Computed values

Crystal & Case & Theory & Remark & Log10 of the net rate per site in s⁻¹, ignoring competing reactions (150 °C) & Log10 of the net rate per site in s⁻¹, ignoring competing reactions (250 °C) & Log10 of the net rate per site in s⁻¹, ignoring competing reactions (350 °C) \\
\hline
amorphous HfO$_2$ surface with an OH density of 6.7 nm⁻² & reaction O-H* + HfCl4 → O-HfCl3* + HCl at a full inhibitor layer of imidazole (bound by imidazole + OH* → C3H3N2* + H2O; 3.3 per nm²), 1.19 nm² periodic slab, gas held at 10 Pa & transition-state theory on HSE06-D3(BJ)//r2SCAN+rVV10 & not checked against measurements; an unconfirmed saddle; one patch of a glass that a learned potential made; the separated products may be too high; with estimated vibrations & -0.8 & 1.8 & 3.5 \\